Compound  Case  Functional  Remark  Ea from the adsorbed reactant [eV]
the reaction Mo(PhEt)2* → Mo(cyclo[C(CHCH3)CHCHCHCHCH])(PhEt)* + H* on Mo(321) precovered with 5.4 CO per nm²  1.67 nm² cell, PhEt: ethylbenzene  r2SCAN+rVV10//rev-vdW-DF2  the same calculation in rev-vdW-DF2 missed its lab check on clean surfaces' barriers; an adsorbate's ring lies on the surface, and has nearly left its metal; the barrier may be too low, as DFT didn't follow the whole path  0.77
reaction Ru(acac)2(CO)2* → Ru(CH3C(O)CC(CH3)O)(acac)(CO)2* + H* on Al-terminated RuAl(100) precovered with 4.3 C2H5 per nm²  1.61 nm² cell, acac: acetylacetonate  optB88-vdW//rev-vdW-DF2  the same calculation in rev-vdW-DF2 missed its lab check on clean surfaces' barriers  0.48
reaction Al(N(CH3)2)(Cp)* → Al(N(CH3)2)* + (Cp)* on Al/Cu-terminated θ-CuAl2(101)  -  rev-vdW-DF2  this method missed its lab check  0.43
the reaction cyclo[CCCH2CH2CCCHCH]* → cyclo[CCCH2CHCCCHCH]* + H* on Ir(100)  -  rev-vdW-DF2  this method missed its lab check  0.92